At the optB88-vdW level, a neutral As-on-Zn antisite defect (As_Zn) in zinc tin diarsenide in R3m, #160 (supercell of 28 atoms) shows a DOS near E_F (about ±0.4 eV) of 0.198 states/eV per atom.